Computed values

At the DFT (PBEsol) level, rhombohedral RbTlGe2Cl6 (space group No. 146) shows an elastic constant C13 of 6.89 GPa, an elastic constant C33 of 12.34 GPa, an elastic constant C44 of 7.86 GPa, a Poisson's ratio (Hill average) of 0.299, a longitudinal speed of sound in a polycrystal of 1.981 km/s and a transverse speed of sound in a polycrystal of 1.061 km/s.
At the DFT (r2SCAN) level, triclinic In5GaAs3PSb2 (space group No. 1) ((010) plane strained biaxially by +2.4%) (remark: without LO-TO splitting) shows a highest zone-center phonon of 294 cm⁻¹.